DFT results

compound & symmetry & functional & volume [Å³/atom] \\
\hline
ZrMoN₂ & P3̄m1 & MACE-MPA-0 (machine-learned potential) & 11 \\